DFT results

RbSrRh4As4 in Cmmm, #65 by r2SCAN → energy width of the hyperbolic regime 0.00 eV, chroma C* 8, CIE 1976 lightness (L*) 71, a* -7, yellowness (b*) 4, minimum plasma energy over polarizations 2.93 eV
ThRu2 in Fd-3m by r2SCAN → energy width of the hyperbolic regime 0.00 eV, chroma C* 2, CIE 1976 lightness (L*) 81, a* 1, yellowness (b*) 1, minimum plasma energy over polarizations 3.01 eV
Sr2MgCd2 in C2/m, #12 by r2SCAN → energy width of the hyperbolic regime 0.00 eV, chroma C* 3, CIE 1976 lightness (L*) 85, a* -1, yellowness (b*) 3, minimum plasma energy over polarizations 2.99 eV
Lu2SbCl2 in P-3m1, #164 by r²SCAN+rVV10 → energy width of the hyperbolic regime 0.97 eV, chroma C* 9, CIE 1976 lightness (L*) 55, a* -1, yellowness (b*) 9, minimum plasma energy over polarizations 0.78 eV
Ca2MgTl3 in P-3m1 by r2SCAN → energy width of the hyperbolic regime 0.00 eV, chroma C* 15, CIE 1976 lightness (L*) 87, a* 2, yellowness (b*) 15, minimum plasma energy over polarizations 6.70 eV
L12 PtCu3 by r2SCAN → energy width of the hyperbolic regime 0.00 eV, chroma C* 5, CIE 1976 lightness (L*) 83, a* 1, yellowness (b*) 5, minimum plasma energy over polarizations 6.82 eV
SrNi2Ge in P63/mmc by r2SCAN → energy width of the hyperbolic regime 0.88 eV, chroma C* 3, CIE 1976 lightness (L*) 73, a* 1, yellowness (b*) -3, minimum plasma energy over polarizations 1.62 eV
CaRu2Ge2 in I4/mmm by r2SCAN → energy width of the hyperbolic regime 0.00 eV, chroma C* 4, CIE 1976 lightness (L*) 72, a* 1, yellowness (b*) 4, minimum plasma energy over polarizations 2.21 eV
KNa4In2 in Pmmn, #59 by r²SCAN+rVV10 → energy width of the hyperbolic regime 0.00 eV, chroma C* 3, CIE 1976 lightness (L*) 82, a* -2, yellowness (b*) 2, minimum plasma energy over polarizations 2.64 eV
AgGe2SbTe4 in Cmmm, #65 by r²SCAN+rVV10 → energy width of the hyperbolic regime 0.00 eV, chroma C* 3, CIE 1976 lightness (L*) 90, a* -1, yellowness (b*) -3, solar absorption efficiency of a flat surface 27 %
SrAlSi in P-6m2, #187 by r2SCAN → energy width of the hyperbolic regime 0.12 eV, chroma C* 7, CIE 1976 lightness (L*) 67, a* -7, yellowness (b*) -3, minimum plasma energy over polarizations 3.23 eV
Th3C2As in P-3m1, #164 by r2SCAN → energy width of the hyperbolic regime 0.38 eV, chroma C* 2, CIE 1976 lightness (L*) 65, a* 2, yellowness (b*) 2, minimum plasma energy over polarizations 1.40 eV
BiThTe in P4/nmm by r²SCAN+rVV10 → energy width of the hyperbolic regime 0.85 eV, chroma C* 8, CIE 1976 lightness (L*) 68, a* -2, yellowness (b*) -7, minimum plasma energy over polarizations 1.29 eV
BaPbSn4 in P6/mmm, #191 by r2SCAN → energy width of the hyperbolic regime 0.30 eV, chroma C* 2, CIE 1976 lightness (L*) 86, a* -1, yellowness (b*) -2, minimum plasma energy over polarizations 3.52 eV
CsFe2P2 in I4/mmm by r²SCAN+rVV10 → energy width of the hyperbolic regime 0.27 eV, chroma C* 7, CIE 1976 lightness (L*) 61, a* 6, yellowness (b*) 2, minimum plasma energy over polarizations 0.46 eV
SbP in R3m, #160 by r2SCAN → energy width of the hyperbolic regime 0.00 eV, chroma C* 3, CIE 1976 lightness (L*) 82, a* 1, yellowness (b*) -3, minimum plasma energy over polarizations 1.92 eV
B2 MgAu in Pm-3m by r2SCAN → energy width of the hyperbolic regime 0.00 eV, chroma C* 0.00, CIE 1976 lightness (L*) 95, a* 0.00, yellowness (b*) 0.00, minimum plasma energy over polarizations 9.00 eV
1T-SiTe2 in P-3m1 by r²SCAN+rVV10 → energy width of the hyperbolic regime 0.30 eV, chroma C* 8, CIE 1976 lightness (L*) 66, a* 8, yellowness (b*) -1, minimum plasma energy over polarizations 1.67 eV
Zr2CCl2 in P-3m1, #164 by r²SCAN+rVV10 → energy width of the hyperbolic regime 1.12 eV, chroma C* 21, CIE 1976 lightness (L*) 64, a* 13, yellowness (b*) 17, minimum plasma energy over polarizations 0.29 eV
Zr6RuTe2 in P-62m, #189 by r2SCAN → energy width of the hyperbolic regime 0.00 eV, chroma C* 3, CIE 1976 lightness (L*) 79, a* 0.00, yellowness (b*) 3, minimum plasma energy over polarizations 2.14 eV
SrHg2 in Imma, #74 by r2SCAN → energy width of the hyperbolic regime 0.00 eV, chroma C* 7, CIE 1976 lightness (L*) 78, a* 6, yellowness (b*) 4, minimum plasma energy over polarizations 3.62 eV
Nb2In7C in R-3m, #166 by r2SCAN → energy width of the hyperbolic regime 0.00 eV, chroma C* 2, CIE 1976 lightness (L*) 90, a* 1, yellowness (b*) 1, minimum plasma energy over polarizations 3.58 eV
Mg2Pt2Sn in P-3m1, #164 by r2SCAN → energy width of the hyperbolic regime 0.17 eV, chroma C* 8, CIE 1976 lightness (L*) 77, a* 6, yellowness (b*) 5, minimum plasma energy over polarizations 4.40 eV
half-Heusler NiZnSb by r2SCAN → energy width of the hyperbolic regime 0.00 eV, chroma C* 17, CIE 1976 lightness (L*) 71, a* 3, yellowness (b*) -17, minimum plasma energy over polarizations 6.77 eV